According to DFT-r2SCAN, the (210) surface of NaSrP (Pnma) has an ionization energy of 3.81 eV. According to AFQMC on cohesion (against r²SCAN+rVV10), LiYZrON₂ (R3m) has an AFQMC correction to E_coh of -0.01 eV/atom.